1. Sc2ZrPd3 [P4/mmm], (110) surface, 6.8 Å film: PBEsol E_surf 1.41 J m-2